Calculated properties

We ran rev-vdW-DF2 on the reaction CH3N(C)CH2* + O* → CH3N(C)CH* + OH* on Ru(0001) and found that its C–H distance in the transition state, breaking bond is 1.43 Å, its H···O distance in the TS geometry (bond making) is 1.23 Å, its TS imaginary mode frequency with a frozen slab (absolute value) is 1538 cm^-1, its q_ads(TS), net Bader charge is -1.20 e and its E_ZPE(TS) − E_ZPE(IS) is -0.16 eV.